Formula, Symmetry, Theory, Result
monoclinic NaRuF₅, C2/c, r2SCAN shifted to the HSE06 gap, lowest photon energy with direct absorption coefficient α_dir ≥ 1 μm⁻¹ 3.52 eV; theoretical blueshift of the absorption onset from the bandgap 0.75 eV; lowest photon energy with direct absorption coefficient α_dir ≥ 10 μm⁻¹ 3.59 eV; α at 589 nm (direct transitions only) 0.00 per μm; limiting efficiency of a 0.5-micrometre-thick solar cell based on the direct absorption spectrum 1.9 %
monoclinic Mg₄Rh₂Bi₅, P2/m, r2SCAN, rigidity modulus 9.9 GPa; Young modulus 27.8 GPa; Poisson ratio (ν) 0.40; ρ 8.43 g/cm3; incompressibility K 45.0 GPa; universal anisotropic index 7.6
monoclinic Sr₃Y₄Te₈, C2/m, r2SCAN+rVV10, Y 4d orbital occupancy per atom 2.0; Te 5s orbital occupancy per atom 1.7; centroid of the occupied Te 5s PDOS (E_F = 0) -12.08 eV; Te 5p orbital occupancy per atom 4.9; centroid of the occupied Te 5p PDOS (E_F = 0) -3.69 eV
monoclinic HI₂, C2/m, r2SCAN+rVV10, average atomic basin volume of hydrogen from Bader analysis 8.5 Å3; average atomic basin volume of iodine from Bader analysis 47.1 Å3
orthorhombic Cs₂InSb, Amm2, r2SCAN+rVV10, volume per atom 48.0 Å3/atom
trigonal YSc₂S₃, P3̄m1, r2SCAN, shortest Sc–S bond length 2.62 Å; shortest Y–S bond length 2.74 Å
tetragonal tungsten bronze K₂YNb₅O₁₅, -, r2SCAN, electron effective mass m* 1.10 m_e
Ca2AgScSe4, P2/m, r2SCAN, C46 7.0 GPa
Ba3BiIr2O9, C2/c, r2SCAN, maximum local spin magnetic moment μ_spin within a sphere 0.19 μB
Rb3ScU2S6, C2/m, r2SCAN+rVV10, m(Sc) 0.13 μB; m(U) 2.52 μB
cubic Cd₃BeSe₄, P4̄3m, r2SCAN+rVV10, rigidity modulus 20.2 GPa; Young modulus 54.5 GPa; Poisson ratio (ν) 0.35; ρ 5.48 g/cm3; incompressibility K 59.5 GPa; universal anisotropic index 0.74
Pd2Ag3Au4, C2/m, r2SCAN, formation energy per atom -0.12 eV/atom
monoclinic NiPd₂Se₆, C2/m, r2SCAN+rVV10, formation energy per atom -0.29 eV/atom
tetragonal HfZrBi, P4/nmm, r2SCAN, ε_2 at 3 eV excluding the intraband (Drude) term 13; ε_2 at 5 eV excluding the intraband (Drude) term 11
rhombohedral Sr₃Bi₂Se₆, R3̄m, r2SCAN+rVV10, effective mass of conduction electrons within the a–b plane 0.25 m_e; electron effective mass along the c axis 1.3 m_e
Dy2Rh3Ge5, Ibam, r2SCAN, "ħω_p (intraband, unscreened) 2.70 eV; unscreened plasma energy (minimum over polarisation directions) 2.40 eV; lowest volume plasmon energy E_p 17.28 eV; solar absorptance at zero transmittance 48 %; T_lum (film thickness 10 nm) 30 %; spectral width of the hyperbolic regime 0.00 eV"